First-principles data

Q: What does DFT-PBEsol give for NiAs-type niobium(II) sulfide (uniaxial strain ∥ [11̄00]: -3%)?
A: The electronic DOS in a window of about ±0.2 eV centered on the Fermi energy is 0.642 states/eV per atom, the average Fermi velocity is 5.331 10⁵ m/s, the strain energy Es is 7.641 meV/atom and the axial stress under uniaxial loading (tensile positive) is -5.675 GPa.

Q: What does DFT-PBEsol give for cubic Cd₅Sr (F4̄3m)?
A: The electronic DOS in a window of about ±0.2 eV centered on the Fermi energy is 0.417 states/eV per atom, the elastic tensor component C11 is 33.57 GPa, the elastic tensor component C12 is 49.22 GPa and the elastic tensor component C44 is 10.57 GPa.

Task: estimate the DFT (r2SCAN) result for tetragonal RhPtW₆ (P4/mmm) (uniaxial strain ∥ [001]: +1%).
Answer: electronic DOS in a window of about ±0.2 eV centered on the Fermi energy 0.842 states/eV per atom, strain energy Es 0.688 meV/atom and axial stress under uniaxial loading (tensile positive) 1.663 GPa

Task: estimate the DFT-PBEsol result for CoPd2CuSn4 (P3m1).
Answer: electronic DOS in a window of about ±0.2 eV centered on the Fermi energy 0.561 states/eV per atom